Calculated properties

With r2SCAN+rVV10, we obtain for monoclinic Mg2Cd2TeSe3 (space group #5) a hole effective mass mh* at 20° from the (001) normal of 0.57 m_0, an effective hole mass parallel to b of 1.0 m_0 and a hole effective mass at 20° from the a axis of 1.9 m_0.
With r²SCAN, we obtain for monoclinic CaYF5 (space group #15) a hole effective mass at 22° from the a axis of 2.1 m_0, an effective hole mass 13° away from the [101] direction of 4.6 m_0 and an effective hole mass parallel to b of 8.8 m_0.
With r²SCAN, we obtain for monoclinic Sr2AcPaO6 (space group #14) a hole effective mass at 4° from the a axis of 1.8 m_0, an effective hole mass parallel to b of 2.0 m_0 and a hole effective mass mh* at 4° from the (001) normal of 4.0 m_0.
With r2SCAN+rVV10, we obtain for rhombohedral CrSiS3 (space group #148) a basal-plane hole effective mass of 4.8 m_0 and a hole effective mass along [001] of 4.0 m_0.
With r²SCAN, we obtain for monoclinic SrPbHgO2Cl2 (space group #8) a mh* (12° from a*) of 1.2 m_0, an effective hole mass parallel to b of 3.8 m_0 and a valence-band hole effective mass at an angle of 12° to c of 3.9 m_0.
Calculations on tetragonal Cu2MgSnTe4 (space group #121) with r2SCAN+rVV10 yield a basal-plane hole effective mass of 0.54 m_0 and a hole effective mass along [001] of 0.60 m_0.
With r2SCAN+rVV10, we obtain for CdMnSe2 (space group P3m1) a basal-plane hole effective mass of 2.5 m_0 and a hole effective mass along [001] of 1.1 m_0.
With r²SCAN, we obtain for orthorhombic MgCuP (space group #62) an effective hole mass parallel to b of 0.14 m_0, a hole effective mass along [001] of 1.9 m_0 and a hole effective mass along a of 3.0 m_0.
With r2SCAN+U, we obtain for triclinic Ba2SmMoO6 (space group #2) an effective hole mass 6° away from the [1−10] direction of 3.4 m_0, a hole effective mass mh* at 8° from the (001) normal of 3.7 m_0 and an effective hole mass 6° away from the [110] direction of 32 m_0.
With r²SCAN, we obtain for CuNbS3 (space group Pnma) a hole effective mass along a of 0.61 m_0, an effective hole mass parallel to b of 1.2 m_0 and a hole effective mass along [001] of 6.1 m_0.
With r2SCAN+rVV10, we obtain for triclinic K2Cu2Cl7 (space group #2) an effective hole mass 25° away from the [101] direction of 1.1 m_0, a mh* (16° from b) of 6.4 m_0 and an effective hole mass 29° away from the [1−1−1] direction of 21 m_0.
Calculations on trigonal Cs3CaGe2Br9 (space group #164) with r2SCAN+rVV10 yield a basal-plane hole effective mass of 0.69 m_0 and a hole effective mass along [001] of 0.46 m_0.
Calculations on monoclinic TaOBr2Cl (space group #12) with r2SCAN+rVV10 yield an effective hole mass parallel to b of 0.75 m_0, a mh* (4° from a*) of 21 m_0 and a valence-band hole effective mass at an angle of 4° to c of 31 m_0.
With r2SCAN+U, we obtain for monoclinic Ba2AcMoO6 (space group #14) an effective hole mass parallel to b of 3.1 m_0, an effective mass of holes along c* of 3.3 m_0 and a hole effective mass along a of 19 m_0.
With r²SCAN, we obtain for Al3BC3 (space group P63/mmc) a basal-plane hole effective mass of 1.7 m_0 and a hole effective mass along [001] of 0.90 m_0.
With r²SCAN, we obtain for SrHBr (space group P4/nmm) a basal-plane hole effective mass of 1.9 m_0 and a hole effective mass along [001] of 0.47 m_0.